Formula; Symmetry; Case; Functional; Remark; Result
wurtzite GaN with Mg on 8.33% of the cation sites and Zr on 8.33% of the cation sites; -; (0001) film at -2% biaxial strain, one quasi-random Ga40Mg4Zr4N48 cell, uniform polarization reversal through the layered hexagonal structure; r2SCAN meta-GGA; "the same calculation in r2SCAN+rVV10 missed its lab check; real films switch at far lower fields"; "intrinsic switching field from the maximum slope of the energy path, forward 42.0 MV/cm; intrinsic Ec from the steepest slope of the path (backward) 41.7 MV/cm"
α-cristobalite SiO2(101) with 4.9 single silanols per nm²; -; "band of the skeletal bend at CH bonded to two C and Hf (mixed with the bend of CH bonded to two C and Hf; skeletal bend at Hf bonded to five C and three O; the higher in wavenumber of 2 such; 2 modes per cell) at the reacting site after the step O-Hf(C5H5)(NMe2)(OH)* + H2O → O-Hf(C5H5)(OH)2* + HNMe2 (earlier: HfCp(NMe2)3 binds at O-H and loses NMe2 as HNMe2, then H2O replaces the grafted group's NMe2 with OH, releasing HNMe2), 1.6 nm² cell"; r²SCAN+rVV10; the product may have lower forms; contribution of the assigned motion to the band 52 %
AlIr; Pm-3m; vacancy-mediated migration of platinum, on Ir's site, paired with a vacancy of Ir; r2SCAN meta-GGA; -; "net Bader charge of the Pt atom in the transition state -2.41 e; m_Pt at the TS 0 μ_B; V_rel (saddle point) 4.2 Å^3; shortest Pt–Al separation in the transition-state geometry 2.54 angstrom; shortest Pt–Ir separation in the transition-state geometry 2.94 angstrom"
cobalt disilicide (CoSi2); Fm-3m; Bi dissolved, rich limits set by the pure elements or spontaneous vacancies, ignoring other compounds; RPBE on r²SCAN geometries; "the same calculation in r2SCAN missed its lab check; this route is in doubt"; "activation energy for Si-vacancy-mediated diffusion at equilibrium under Co-rich conditions, referenced to the most stable site 1.77 eV; equilibrium activation energy for diffusion by the Si vacancy mechanism, relative to its most stable site (Si-rich limit) 2.39 eV"
clean β-Si3N4(0001) surface; -; "C atom (bonded to O and 2 C, and to N of the surface; one of 2 alike) of intact adsorbed hexafluoroacetylacetone (enol), coverage 0.67 per nm²"; r²SCAN ΔSCF on r²SCAN+rVV10 geometries; "not checked against measurements; the surface is metastable, as it has a lower form; at best metastable, as a reacted form is lower"; "core-level C 1s binding-energy shift (relative to C bonded to O and 2 C in gaseous Hhfac, a mean over 2 such atoms) -0.35 eV; initial-state part of the C 1s shift (relative to C bonded to O and 2 C in gaseous Hhfac, a mean over 2 such atoms) 1.06 eV; final-state (screening) part of the C 1s shift (relative to C bonded to O and 2 C in gaseous Hhfac, a mean over 2 such atoms) -1.41 eV"
Ti→W substitution at the coincident-site-lattice interface of C54 TiSi2(001) and two-layer graphene; -; one solute atom per 0.59 nm², matched at 1:4 surface cells, rotated by 0.1°, graphene strained by -2.8% and -3.4%, with a the shortest axis and c the longest; RPBE+D4; "not checked against measurements; an idealized interface, with no sites tried inside the graphene"; lowest segregation energy, referenced to a substitutional site in bulk TiSi2 (negative values favour segregation) 0.28 eV
dinickel silicide (Ni2Si); Pnma; bound B–vacancy pair, with the vacancy on the Si site,, B next to 9 Ni, including the vacancy's formation, B taken from α-rhombohedral B, removed Si referred to the pure element; r²SCAN+rVV10 on rescaled r²SCAN geometries; not checked against measurements; solution energy without ZPE correction 1.29 eV
wurtzite gallium mononitride; -; defect pair of phosphorus incorporated on the nitrogen sublattice and the gallium self-interstitial, charge +3, Cs symmetry; PBEsol at r²SCAN's lattice; -; average distance between the defect P atom and 4 neighboring Ga atoms 2.264 angstrom
zinc-blende ZnTe; -; antimony incorporated on the zinc sublattice, net spin 0 μB at charge +1 and 1 μB at charge 0; HSE06 hybrid DFT; such energies were too low in their lab check; "photon energy of vertical emission on electron capture at charge +1, if radiative 0.13 eV; vertical absorption energy for exciting an electron from the defect at charge 0 to the conduction band 1.54 eV; vertical emission energy for radiative hole capture at charge state 0 0.71 eV; E_abs for hole photoemission to the valence band from q = +1 (vertical) 2.12 eV"
diamond-cubic Ge; Fd-3m; B on Ge's site next to interstitial O, at the measured lattice, charge -1, C1 but nearly Cs symmetry, atom: the defect's B, with 1 O and 3 Ge as neighbours; r2SCAN meta-GGA; -; "on-site force constant along the stiffest axis (all other atoms fixed) 30.5 eV/Å²; on-site force constant along the intermediate principal axis (all other atoms fixed) 10.9 eV/Å²; smallest eigenvalue of the on-site force-constant matrix with all other atoms held fixed 8.97 eV/Å²"
the reaction CH3O* → HCHO* + H* on Ir(100); -; -; harmonic transition-state theory on optB88-vdW//rev-vdW-DF2; the same calculation in rev-vdW-DF2 missed its lab check on barriers; "log₁₀ of the forward rate constant kf (s⁻¹) at 200 °C 7.1; log₁₀ of the forward rate constant kf (s⁻¹) at 300 °C 8.1; log₁₀ of the forward rate constant kf (s⁻¹) at 400 °C 8.8; log10 of the reverse reaction rate per site in s⁻¹ at unit coverages and 300 °C 5.1"
baddeleyite-type hafnium(IV) oxide; -; defect pair of magnesium incorporated on the hafnium sublattice and zirconium incorporated on the hafnium sublattice, charge -2, atom: Zr with 7 O at 1.99 to 2.32 Å, part of the defect; HSE06 ΔSCF on r²SCAN geometries; such values missed their lab check, which had only other elements; Zr 3d BE shift referenced to the zirconium-on-hafnium defect with charge 0 -0.52 eV
carborundum (SiC); P6_3mc; Ni replacing Si at the C-core Frank partial of vacancy type, 4H polytype, Burgers vector 1/4[0001], line along ⟨11-20⟩, fault plane (0001), lowest core structure found, one defect per 12.3 Å of line; r2SCAN meta-GGA; "this method missed its lab check in Si; the core shifts or is rebuilt, so it depends on the defects' spacing"; "defect–dislocation interaction energy, attraction counted as positive, Fermi energy 0.57 eV above the valence band edge 2.76 eV; defect–dislocation interaction energy, attraction counted as positive, Fermi energy 1.74 eV above the valence band edge 1.83 eV"
bare Co(0001); -; "surface Co atom (bonded to H and 9 Co, and to Si of the adsorbate; 0.1 Å above the adsorbate-free surface's top heavy atom; one of 3 alike) beside reacted SiH3Cl (split into ClH2Si (on Co) and H (on Co)), coverage 1.19 per nm²"; r²SCAN+rVV10; other products may be lower; "length of the Co–H bond 1.62 angstrom; length of the shortest cobalt–cobalt bond 2.42 angstrom; longest Co–Co bond length 2.60 angstrom; interatomic distance of the Co-Si bond (substrate to adsorbate) 2.22 angstrom"
hydroxylated (0001) slab of hexagonal La2O3 (OH coverage: 10.0 nm⁻²); -; "O atom (in C3H8AlO2; bonded to C and Al; accepting 2 H bonds from O) of the adsorbed product of the step O-AlMe(OiPr)* + H2O → O-Al(OH)(OiPr)* + CH4 (earlier: AlMe2(OiPr) monomer binds at O-H and loses Me as CH4), coverage 0.83 per nm²"; PBEsol ΔSCF on r²SCAN+rVV10 geometries; "its lab check passed, but had no case like this; one of several forms of this termination; the surface is metastable, as it has a lower form; the substrate's O line converged slowly; the product may have lower forms; a little less sure, as it converged slowly"; O 1s chemical shift referenced to the substrate's own O 1s line 2.91 eV
gaseous Pb(C6H12NS2)2 (C6H12NS2 has SMILES CCN(C(=S)[S-])C(C)C); -; from the crystal with space group C2/c, 2 formula units per primitive cell; rev-vdW-DF2; -; lowest harmonic vibrational frequency 8 1/cm
rutile tin(IV) oxide; -; defect pair of aluminum incorporated on the tin sublattice and aluminum incorporated on the tin sublattice, charge 0, spin 1, about C1 symmetry, nucleus: O with 1 Al at 2.11 Å and 2 Sn at 2.23 to 2.26 Å, 2.78 Å from the atom with the most spin; HSE06 hybrid DFT; -; "principal component of A(¹⁷O) with the smallest absolute value 35.9 MHz; ¹⁷O HFC principal value Aii (second largest in magnitude) 39.0 MHz; ¹⁷O principal hyperfine coupling constant (largest in magnitude) -157 MHz; core-polarisation term of the isotropic ¹⁷O HFCC 57.2 MHz"
RhCl(CO)2 adsorbed on Si-terminated MnP-type RhSi(011) (axes b < a < c) precovered with 20.2 Rh per nm²; -; 1.58 nm² cell; rev-vdW-DF2; "this method missed its lab check on clean surfaces; the surface itself rearranges; an adsorbed state may be short-lived; it may split as it lands"; adsorption energy, with more negative values meaning stronger binding -4.84 eV
freestanding (001)-oriented Hf0.5Zr0.5O2 thin film 8 cation layers thick, cut from the ferroelectric orthorhombic Pca2_1 phase; -; polar axis c, Hf and Zr in alternate planes, 1×2 cell, with 1 × (O²⁻ added on the positive face and O²⁻ taken off on the negative face) per 53 Å² cell; r²SCAN+rVV10; not checked against measurements; expansion (+) or contraction (−) of the 7–8 cation layer spacing relative to bulk (numbering starts at the face the polarization points toward) 7.3 %
TS2 for cleavage of the Si–O bond of the SiO2 model cluster Si(OSiH3)F2-OSiH3 by H3PO4 in water; -; "4 further explicit waters, etchant at 1 mol/L, associative path; at this point: H transfer"; B3LYP-D4/C-PCM; -; "Si(central)–O(leaving) bond length 1.816 angstrom; magnitude of the imaginary vibrational frequency 498 1/cm"
loss of one H atom from adsorbed CH3CCHCCH to the surface, forming CH2CCHCCH* and H*, on Al-terminated NiAl(100); -; -; optB88-vdW//rev-vdW-DF2; the same calculation in rev-vdW-DF2 missed its lab check; transition-state energy relative to the adsorbed reactant 0.90 eV
ruthenium monosilicide (RuSi); Pm-3m; yttrium incorporated on the silicon sublattice; r2SCAN meta-GGA; -; "Bader charge on Y 1.45 e; Y magnetic moment 0 μ_B; Ω_rel 11.5 Å^3; shortest Y-Ru interatomic distance 2.66 angstrom; shortest Y-Si interatomic distance 2.95 angstrom"
copper interstitial close to the amorphous Al2O3/amorphous InGaZnO4 interface; -; 1.2 Å into the amorphous InGaZnO4 from interface 1, bonded to 4 O at charge +3, bonded to 3 O at charge +1; HSE06 hybrid DFT; one site in one model; "total spin magnetization in charge state +2 1 μ_B; nearest-neighbor distance of the Cu atom, to O, charge state +2 1.906 angstrom; net atomic charge on the Cu atom from IAO population analysis, charge state +2 1.30 e; largest local magnetic moment by Hirshfeld analysis, on Cu, charge state +2 0.68 μ_B"
gas-phase protolysis Cu(P(CH3)3)Cp + N2H4 → Cu(P(CH3)3)(NH2NH) + CpH; -; -; transition-state theory with Eckart tunneling on PBE0-D3(BJ)//ωB97X-D3(BJ); the same calculation in ωB97M-V missed its lab check on rates; "log10 of the bimolecular rate constant in cm³/(molecule·s) at 100 °C (high-pressure limit) -26.6; log10 of the bimolecular rate constant in cm³/(molecule·s) at 200 °C (high-pressure limit) -24.1; log10 of the bimolecular rate constant in cm³/(molecule·s) at 300 °C (high-pressure limit) -22.4; log10 of the bimolecular rate constant in cm³/(molecule·s) at 400 °C (high-pressure limit) -21.2"